DFT results

rhombohedral graphite (C) in R-3m, initial space group C2/m by DFT-PBE (remark: doubtful: it includes the strain energy of another functional's geometry) => relative energy E_rel (reference: P63/mmc structure) -0.18 meV atom⁻¹
C15 MgZn2 in Fd-3m, started as Fd-3m by DFT-PBE (remark: doubtful: it includes the strain energy of another functional's geometry) => relative energy E_rel (reference: P63/mmc structure) 0.06 meV atom⁻¹